compound, symmetry, case, method, remark, result
Gd2Ru3Sn9, Cmcm, -, PBE+U, -, unit-cell edge length a 14.63 Å; b 8.286 Å; cell length c 10.37 Å
MgI2O6, P21, +2.25% shear strain between [010] and [001], MACE-MPA-0+D3(BJ) (machine-learned potential), -, strain energy 0.762 meV atom⁻¹; shear stress 0.747 GPa
CrNbS4, P-6m2, -, rVV10, doubtful, lowest q = 0 optical phonon frequency ν_opt (minus sign if imaginary) 25.36 1/cm
GeCSi2O8, C2, -, revPBE, -, heat of formation -1.8 eV per atom
HfTa2Nb4N7, Cm, -, r2SCAN, -, N(E) within ~0.4 eV of EF 0.337 states/eV per atom
PdNi, Pmmn, spins alternating (010) planes, revPBE, doubtful: it includes the strain energy of another functional's geometry, total energy relative to the FM-initialised calculation 101.5 meV per Ni atom
Mg2SiGeO6, R3, +1.5% biaxial strain in the (0001) plane, LDA, -, unit-cell edge length a 4.894 Å; cell length c 13.38 Å; density 4.404 g/cm3; ⟨dNN⟩ 1.854 Å; minimum first-shell distance around Si 1.777 Å; longest Si–neighbour distance in the first coordination sphere 1.846 Å
ordered Na0.5Li0.5S, P63/mmc, "+1.6% uniaxial strain along [1-100], other dimensions held", PBEsol, -, calculated band gap Eg 0.8 eV